{"formula": "rutile-structured TiO2 with Ti-site co-substitution of 2 Y and 1 W per 16-f.u. supercell", "case": "minimum-energy configuration among those examined, no residual stress, sp. gr. P1, rutile parent-cell axes (a ≤ b)", "xc": "PBEsol on r²SCAN+rVV10 geometries", "remark": "not checked against measurements; the rutile cell can't hold a distortion that may lower it", "average BEC of Ti along a [e]": 5.95, "mean Born charge of titanium in the b direction [e]": 6.00, "average dynamical effective charge of titanium in the c direction [e]": 6.90, "average BEC of Y along a [e]": 4.16, "mean Born charge of yttrium in the b direction [e]": 4.16, "average dynamical effective charge of yttrium in the c direction [e]": 5.11}
{"formula": "an N vacancy with added H and F near the interface of Al2O3 on GaN(0001)", "case": "1.5 Å into the GaN from interface 1, the Ga face, (0001), of GaN against Al2O3", "xc": "DFT-HSE06", "remark": "one site in one model; the defect moves or rebonds away from this site; includes a wider rearrangement of the stack; a lower state of another sort isn't counted; its depth differs with its charge; not checked against measurements", "passivation energy relative to free H and F atoms (positive for binding), charge state +3 unchanged [eV]": 6.49, "binding energy (positive if bound) relative to a free H atom and a free F atom (Fermi level at the VBM of GaN) [eV]": 6.49}
{"formula": "polar orthorhombic (Pca21) ZrO2 with La on 6.25% of the cation sites and compensating vacancies on 1.56% of the O sites", "case": "(111) film at +1% biaxial strain, one quasi-random Zr30La2O63 cell, uniform polarization reversal with oxygen crossing the cation planes, through Pbcm", "xc": "r²SCAN+rVV10", "remark": "this method missed its lab check; real films switch at far lower fields", "intrinsic coercive field from the maximum slope of the switching path, forward [MV/cm]": 15.5, "theoretical intrinsic coercivity from the steepest slope of the polarization-reversal path, backward [MV/cm]": 14.1}
{"formula": "bare Ta(110) surface", "case": "ordered monolayer of the amine C6H7N (R-NH2 → RNH2*, R = phenyl), surface density 3.72 molecules per nm², 2 in each cell", "xc": "BEEF-vdW on rev-vdW-DF2 geometries", "remark": "this kind of calculation missed its lab check; such changes were mostly too negative; a ring has leant over, and binds through its carbons", "work function shift relative to the uncoated surface [eV]": -1.97}
{"formula": "amorphous InGaZnO4 surface with 6.9 OH groups per nm²", "case": "band of the bend of OH bonded to Ga (mixed with the bend of OH bonded to two Zn; the lower in wavenumber of 2 such; one mode per cell) at the reacting site before the step O-H* + O-AlCl2* → (O)2AlCl* + HCl (earlier: AlCl3 monomer binds at O-H and loses Cl as HCl), cell area 1.2 nm²", "xc": "DFT-PBEsol", "remark": "not checked against measurements; one small patch, and a learned potential made the glass; other bonds also changed, which the equation doesn't show; rough, from few k-points", "IR intensity per cell summed over both in-plane directions [km/mol]": 14}
{"formula": "the reaction Ir(cod)(Cp)* + O* → Ir(cod)* + cyclo[CH(O)CHCHCHCH]* on Ir(211)", "case": "cod: 1,5-cyclooctadiene", "xc": "RPBE//rev-vdW-DF2", "remark": "an adsorbate's ring lies on the surface, and has nearly left its metal; the saddle is only one stage's, and another may be higher; the barrier may be far too high, as the path may not begin at the reactant's lowest pose; DFT didn't follow the whole path", "ΔE‡ from the separately adsorbed reactants [eV]": 2.84}
{"formula": "calcium- and germanium-codoped wurtzite AlN, with 16.7% and 16.7% of cation sites occupied, respectively", "case": "σ = 0, Al32Ca8Ge8N48 SQS (one configuration), homogeneous P reversal, wurtzite → h-BN-like → inverted wurtzite", "xc": "r²SCAN+rVV10", "remark": "this method missed its lab check; real films switch at far lower fields", "intrinsic coercive field from the maximum slope of the switching path, forward [MV/cm]": 36.4, "theoretical intrinsic coercivity from the steepest slope of the polarization-reversal path, backward [MV/cm]": 35.3}
{"formula": "wurtzite GaN", "sg": "P63mc", "case": "Mg on Ga's site next to interstitial F, charge 0, Cs symmetry, local vibrational mode: the 2nd highest of 6, mostly of atoms other than the defect's F and Mg", "xc": "PBEsol at r²SCAN's lattice", "remark": "may lie within the host's longitudinal optical band", "mode frequency (harmonic) [cm⁻¹]": 741}
{"formula": "adsorbate-free MgO(100)", "case": "ordered monolayer of the carboxylic acid C9H18O2 (R-COOH → RCOO* + H*, R = octyl, H* on a surface anion), surface density 3.79 molecules per nm², 1 in each cell", "xc": "rev-vdW-DF2", "remark": "this kind of calculation missed its lab check", "z_max(molecules) − z_max(uncoated surface), excluding H atoms [angstrom]": 9.4}
{"formula": "Zn2SnO4 (P4122) with Ti at 3.1×10²¹ cm⁻³ on 25% of Sn sites", "case": "periodic neutral impurities, r2SCAN lattice of the undoped host, spin-orbit coupling neglected", "xc": "HSE06 on r²SCAN geometries", "remark": "not checked against measurements", "mean energy of the second-lowest Ti d level in the conduction band above the valence band edge [eV]": 7.01, "lowest energy of the second-lowest Ti d-like level lying in the conduction band, measured from the valence-band maximum [eV]": 6.38, "upper edge of the second-lowest Ti d resonance in the conduction band relative to the VBM [eV]": 7.63, "filling of the second-lowest titanium d level in the conduction band [%]": 0.0, "on-site Ti contribution to the second-lowest Ti d state in the conduction band [%]": 46}
{"formula": "otherwise H-covered Si(110)", "case": "band of the bend of SiH bonded to three Si (2 modes per cell) at the reacting site before the step Cl* + H* → HCl(g) (at two top atoms that face each other across a trough (Ge-Cl and Ge-H)), 1.3 nm² cell", "xc": "DFT-PBEsol", "intensity-weighted mean harmonic frequency [cm⁻¹]": 586}
{"formula": "vacancy-compensated Nd-doped Pca2₁ ZrO2, Nd on 6.25% of cation sites and vacancies on 1.56% of O sites", "case": "0% biaxial strain relative to the polar phase's (001) plane, lowest-energy orientation for this phase, one Zr30Nd2O63 SQS cell", "xc": "DFT-r2SCAN", "remark": "not checked against measurements; 4f levels left out", "computed energy gap (counting any defect levels) [eV]": 3.80}